crystal, symmetry, functional, elastic constant (C11) [GPa], elastic constant (C12) [GPa], elastic constant (C13) [GPa], elastic constant (C33) [GPa], elastic constant (C44) [GPa]
V2Ba3Se3S4, "P6_3, hexagonal", r2SCAN+rVV10, 52.1, 27.5, 25.8, 62.5, 20.1